Computed values

Li$_{3}$PTeSe$_{3}$ (space group Cm, #8) was studied in DFT-r2SCAN, where its volume equals 24.6 Å³ per atom.
RuBaAs (space group P4/nmm, #129) (+1% (001) biaxial strain) was studied in OFR2, where its volume equals 28.5 Å³ per atom.
HgCd$_{2}$Se$_{2}$S (space group Cm, #8) was studied in EV93, where its hole mass (harmonic mean over directions) equals 0.263 m_e.
Within HISS+SOC, LaW2Si2C (space group P4/mmm) is found to have a volume of 16.1 Å³ per atom.
Ga$_{2}$Ge$_{2}$O$_{7}$ (space group C2/m, #12) was studied in DFT-PBEsol, where its bulk modulus equals 156 GPa.
Within DFT (LDA), Ti$_{2}$Sc$_{2}$SiGe (space group Imma, #74) (remark: doubtful: it includes the strain energy of another functional's geometry) is found to have an energy of mixing from ScTiSi and ScTiGe in the P4/nmm structure of 0.051 meV/atom.
Within PET-OMat-S (machine-learned potential), ZnMg$_{2}$O$_{3}$ (space group Immm, #71) (+1.6% axial strain in the [001] direction) is found to have a volume of 9.9 Å³ per atom.
Within DFT-PBEsol, MgTa2O6 (space group Imm2) (remark: without LO-TO splitting) is found to have a highest zone-center phonon frequency of 924 cm⁻¹.